First-principles data

DFT-PBE gives a nanosheet of Mo2SSe3 (in-plane uniaxial ε = -1%, ⊥ shortest lattice translation) (remark: doubtful) an E_vac − E_VBM of 5.32 eV.
DFT-PBEsol gives Zn3HgSe2Te2 (Pmm2, orthorhombic) (+1.5% [100] uniaxial strain) an average electron effective mass of 0.04 mₑ.